r2SCAN meta-GGA predicts that a pair made of Be replacing In and a P-site vacancy in indium(III) phosphide (charge state +2) (remark: such values missed their lab check, which had only other elements; one k-point can split like atoms by about 0.3 eV) has an initial-state contribution to the P 2p XPS binding-energy shift from the pristine crystal, averaged over 3 atoms 2.8 Å from the defect centre of 0.27 eV, an initial-state contribution to the In 3d XPS binding-energy shift from the pristine crystal, averaged over 3 atoms 3.9 Å from the defect centre of 1.09 eV, an initial-state contribution to the In 3d XPS binding-energy shift from the pristine crystal, averaged over 6 atoms 4.2 Å from the defect centre of 0.44 eV, an initial-state contribution to the P 2p XPS binding-energy shift from the pristine crystal, averaged over 2 atoms 4.5 Å from the defect centre of 0.61 eV, an initial-state contribution to the In 3d XPS binding-energy shift from the pristine crystal, averaged over 2 atoms 4.9 Å from the defect centre of 0.29 eV and an initial-state ΔBE(In 3d) vs. defect-free crystal (single atom at r = 5.0 Å from defect center) of 0.29 eV.